{"formula": "B2 YIn", "sg": "Pm-3m", "xc": "GGA-PBE", "net magnetization [Bohr magnetons per atom]": 0.00}
{"formula": "lanthanum actinium indium nitride La₇Ac₂In₃N₃", "sg": "Cmmm, No. 65", "case": "(010) face, a different cut", "xc": "GGA-PBE", "surface energy [J/m^2]": 0.94}
{"formula": "lanthanum platinum boride LaPt₃B₂", "sg": "P6/mmm, No. 191", "xc": "r²SCAN", "volume per atom [Å3/atom]": 14.7}
{"formula": "Al with 0.15% Ca, 200 nm grains and Σ5(310) boundaries", "xc": "PBE saddle and defect formation energies", "activation energy for self-diffusion in the solute-decorated grain boundary [eV]": 0.984}
{"formula": "HKMG stack (WC gate, 2.2 nm HfO₂ HK, 0.7 nm SiO₂ IL, O plane containing 3 C)", "xc": "Our DFT code (r2SCAN)", "gate threshold voltage [V]": 0.244, "log10 of the gate leakage current density [A/cm²]": -5.45, "metal gate EWF [eV]": 4.45}
{"formula": "erbium tantalum sulfide ErTa₃S₆", "sg": "P6₃22, No. 182", "xc": "r²SCAN", "calculated density [g/cm3]": 7.59, "formation energy with respect to competing phases [meV/atom]": -66}
{"formula": "palladium telluride Pd₄Te", "sg": "Cmcm, No. 63", "xc": "r²SCAN", "volume per atom [Å3/atom]": 18.7}
{"formula": "platinum scandium oxide Pt₂Sc₂O₇", "sg": "Fd3̄m, No. 227", "xc": "r²SCAN", "volume per atom [Å3/atom]": 10.9}
{"formula": "single Si dopant in the polar phase of HfO₂ at a relative chemical potential Δμ(O) of −2 eV", "xc": "Our DFT code (r2SCAN, Freysoldt)", "first-electron trap depth [eV]": 0.563, "optical trap energy of the first electron [eV]": 2.47, "effective correlation energy U_eff [eV]": 0.172, "binding energy (BE) [eV]": 0.000}
{"formula": "anhydrite II (CaSO₄)", "xc": "DD-r2SCANH", "lowest direct band-to-band transition energy minus band gap in DD-r2SCANH [eV]": 0.53}
{"formula": "Ba2AuGe", "sg": "Imma", "xc": "GGA-PBE", "net magnetization [Bohr magnetons per atom]": 0.00}
{"formula": "pyrochlore NaSbO₃", "case": "element: Na, temperature: 600, vacancies: 2", "xc": "PET-MAD corrected by r2SCAN, by classical dynamics", "remark": "an upper limit", "log10 of the Na tracer diffusion coefficient (or its upper bound) at 600 K with 2% Na vacancies, from MD with a DFT-corrected potential [cm²/s]": -8.10, "log₁₀ of the 600 K Na ionic conductivity σ (Na vacancy fraction 2%, may be an upper limit) [log₁₀ of S/cm]": -3.45}
{"formula": "MgPd₂Sn intermetallic", "sg": "P4/mmm, No. 123", "xc": "r²SCAN", "calculated density [g/cm3]": 8.80, "formation energy with respect to competing phases [meV/atom]": 32, "cohesive energy Ec [eV per atom]": 3.93, "total density of states (TDOS) at EF [per eV per atom]": 0.32}
{"formula": "ThTe", "sg": "Pm-3m", "case": "(110) surface", "xc": "r2SCAN+rVV10", "electron work function [eV]": 2.62}
{"formula": "In knocked out of GaP at +2% strain", "xc": "VASP (LDA)", "minimum recoil energy for displacement [eV]": 11.6, "vacancy–interstitial pair formation energy [eV]": 5.77, "energy barrier for return [eV]": 0.243, "relaxation volume of the pair [Å^3]": 0.0889}
{"formula": "Nd₃Lu₄Mg₁₃ intermetallic", "sg": "R3m, No. 160", "xc": "r²SCAN", "volume per atom [Å3/atom]": 25.6}